First-principles data

With r2SCAN meta-GGA, we obtain for a (101) slab of CoGe2 (cobalt digermanide) in I4/mcm (9.4 Å film) a near-Fermi-level density of states (DOS, window half-width ≈ 0.2 eV) of 0.579 states/eV per atom.
With PET-OMAD-S (machine-learned potential), we obtain for the intermetallic CuAl4 (10-11) surface in R-3m (12.1 Å film) a γ_surf of 1.04 J/m².
Calculations on the AlCu2BS4 (100) surface in I-4 (12.7 Å film) with MS1 (remark: doubtful: the cells may differ in a second way, such as a distortion that only some of them made, so their differences needn't come from the stated change) yield an electron affinity of 4.65 eV.
Calculations on Hf3ZrC2Sn2 in P3m1 with PET-MAD-S 1.6 (machine-learned potential) yield a cell volume per atom of 17.5 A^3/atom.
With MACE-MPA-0+D3(BJ) (machine-learned potential), we obtain for the (110) surface of RbBaHgBi in F-43m (8.9 Å film) a γ_surf of 0.42 J/m².
Calculations on sodalite-type zinc oxide with r2SCAN meta-GGA yield a median energy of optical excitations of 8.267 eV.
Calculations on the intermetallic TaFePt2 (100) surface in I4/mmm (3.8 Å film) with r2SCAN meta-GGA yield a net spin moment of 0.76 μ_B/atom.
Calculations on Ag substituting for Ru in RuAl2 in Fddd (1 in 8) with r2SCAN+SOC yield a ΔE_sub of 3.52 eV.
Calculations on a (0001) slab of lanthanum palladium phosphide (La2Pd6P) in R-3m (17.0 Å film) with rev-vdW-DF2 (remark: doubtful: it includes the strain energy of another functional's geometry) yield a γ_surf of 1.19 J/m².
Calculations on the intermetallic Y3CuAl5 (10-10) surface in P-62m (6.0 Å film) with r2SCAN+D3(BJ)-ATM yield a near-Fermi-level density of states (DOS, window half-width ≈ 0.2 eV) of 0.766 states/eV per atom.
Calculations on the point defect Cu_{Ni} in intermetallic Ru3IrNiAl5 in P4mm (1 in 4) with r2SCAN+rVV10 yield a near-Fermi-level density of states (DOS, window half-width ≈ 0.4 eV) of 0.437 states/eV per atom.
Calculations on the point defect Si_{Al} (site 4 of 6) in ordered Sc0.25Al0.75N in P3m1 (1 in 18) with HLE16 yield a total spin moment m_s of the cell of 1.003 Bohr magnetons and a largest atomic spin magnetic moment of 0.171 Bohr magnetons.
With M06-2X, we obtain for potassium rhodium oxide (KRhO2) in R-3m a calculated maximum gap around the Fermi energy of 7.054 eV and a calculated energy gap between occupied and unoccupied states of 7.054 eV.
With HSE06 hybrid DFT, we obtain for a neutral Sn-on-Si antisite (site 2 of 4) in SnSi7Ge8 in Amm2 (32-atom cell) a calculated maximum gap around the Fermi energy of 0.935 eV and a calculated energy gap between occupied and unoccupied states of 0.935 eV.
Calculations on intermetallic MgZrAl in P-62m with mTASK yield a calculated bandgap of 0.00 eV.
Calculations on a (101) thin film of hafnium silicide (Hf3Si2) (about 8 Å thick, with Ti for the outermost Hf) with r2SCAN meta-GGA yield a near-Fermi-level density of states (DOS, window half-width ≈ 0.2 eV) of 0.781 states/eV per atom.